a Si dangling bond (backed by two Si and one O) with added Cl near the interface of SiO2 on Si0.75Ge0.25(001) strained to Si, 0.8 Å into the Si0.75Ge0.25 from interface 2 | hybrid DFT (HSE06) (remark: one site in one model; shallow levels aren't counted; a lower structure may be missing) | stable charge across the gap of Si0.75Ge0.25 0.00 e